Computed values

Calculations on Ag3In2 in Fddd with r²SCAN yield a ρ of 9.119 g/cm³, a mean nearest-neighbor separation of 2.855 angstrom, a lattice parameter along the a axis of 3.147 angstrom, a length of lattice vector b of 9.858 angstrom, a unit-cell parameter c of 25.97 angstrom and a shortest interatomic distance involving Ag of 2.835 angstrom.